Crystal, Symmetry, Functional, Result
Ga4Al4As6BiSb, Pm, PET-MAD-S 1.6 (machine-learned potential), G_Hill 35.31 GPa; VRH Young's modulus 88.37 GPa; maximum zone-centre phonon frequency ω_max of the modelled cell 372.1 1/cm; mixing energy relative to Ga2Al2As3Sb and Ga2Al2As3Bi in the R3m structure 0.412 meV/atom; Poisson's ratio ν_H in the Hill approximation 0.252; longitudinal sound velocity v_l (polycrystalline) 4.660 km/s
NaLiMn2Cl6, R3, SevenNet-0 (machine-learned potential), G_Hill 9.42 GPa; VRH Young's modulus 24.64 GPa; maximum zone-centre phonon frequency ω_max of the modelled cell 235.3 1/cm; mixing energy relative to NaMnCl3 and LiMnCl3 in the R-3 structure 2.720 meV/atom; Poisson's ratio ν_H in the Hill approximation 0.308; longitudinal sound velocity v_l (polycrystalline) 3.623 km/s